DFT results

[SevenNet-l3i5 (machine-learned potential)] face-centered cubic Ni, (111) facet, 10.0 Å thick layer: surface energy per unit area = 1.95 J/m2; vs lab value: Ni (Fm-3m): mean surface energy 2.3 J/m²
[DFT-PBE] O₆Pb₂TiZr in Amm2, (010) facet, 4.0 Å thick layer: surface energy per unit area = 0.88 J/m2
[DFT-r2SCAN] Al₂Nb₃Ru₆Ti in P3̄m1, (101̄0) facet, 3.8 Å thick layer (remark: doubtful: it includes the strain energy of another functional's geometry): surface energy per unit area = 2.87 J/m2
[PET-OMat-S (machine-learned potential)] AsIMg₂ in R3m, (112̄0) facet, 8.9 Å thick layer: surface energy per unit area = 0.23 J/m2